{"formula": "ZrGe16Si15S48", "sg": "P1", "xc": "r2SCAN+D4", "incompressibility [GPa]": 18}
{"formula": "Nb5Ni4P4", "sg": "I4/m", "xc": "r²SCAN", "atomic volume [Å³ per atom]": 13.3}
{"formula": "CuHfGe2", "sg": "P4/nmm", "case": "(112) slab", "xc": "r²SCAN", "remark": "on (112), next to Cu and Hf", "dissociation barrier of adsorbed CO2 (r2SCAN) [eV]": 0.56, "r²SCAN transition state energy for dissociative chemisorption of CO2 [eV]": -0.27}
{"formula": "Zr2NiGe2", "sg": "C2/m", "xc": "LDA", "volumetric mass density [g cm⁻³]": 7.98, "DOS at EF [per eV per atom]": 0.61}
{"formula": "Ge2TeSe", "sg": "Pm", "xc": "r2SCANh", "computed E_gap [eV]": 0.65}
{"formula": "ordered AuIn0.5Al0.5O2", "sg": "P-3m1", "xc": "r²SCAN", "volumetric mass density [g cm⁻³]": 9.68, "ΔE vs. competing phases [meV per atom]": 122, "atomization energy per atom [eV atom⁻¹]": 4.55}
{"formula": "Zr3SbN", "sg": "Cmcm", "xc": "HSE06", "computed E_gap [eV]": 0.00}
{"formula": "AlBiTeO6", "sg": "P-31c", "xc": "HSE06", "atomic volume [Å³ per atom]": 12.4}
{"formula": "InSb2Te4", "sg": "R-3m", "case": "(0001) slab", "xc": "vdW-DF3-opt2", "work function [eV]": 4.89}
{"formula": "PdNi7Si8", "sg": "P-1", "case": "interstitial N (N(i))", "xc": "r²SCAN", "binding energy (BE) of one additional N atom [eV]": -1.42, "volume occupied by a single inserted N atom [Å³]": 8.8, "net cell magnetic moment change ΔM for one added N atom [Bohr magnetons]": 0.00}
{"formula": "CuGeAsS", "sg": "Pca2_1", "xc": "HSE06", "computed Eg^dir [eV]": 1.19}
{"formula": "Mo2C", "sg": "Pbcn", "case": "(111) slab", "xc": "the study of adsorption in HSE06+D4 (starting from r2SCAN's structures)", "H adsorption energy (HSE06+D4) [eV]": -1.15, "Cl adsorption energy (HSE06+D4) [eV]": -2.66, "HSE06-D4 adsorption energy of H relative to that of Cl [eV]": 1.51}